DFT results

Crystal & Case & Theory & Remark & Integrated IR absorption intensity per cell, summed over both in-plane polarisations [km/mol] \\
\hline
amorphous SiO$_2$ surface carrying 4.1 × 10¹⁴ OH/cm² & band of the symmetric C-H stretch of CH2 bonded to two C (one mode per cell) at the reacting site before the step O-H* + O-Ru(EtCp)* → (O)2Ru* + EtCpH (earlier: Ru(EtCp)(dmpd) binds at O-H and loses dmpd as Hdmpd; dmpd = 2,4-dimethylpentadienyl), lateral cell size 1.5 nm² & DFT (PBEsol) & not checked against measurements; one small patch, and a learned potential made the glass; rough, from few k-points & 18 \\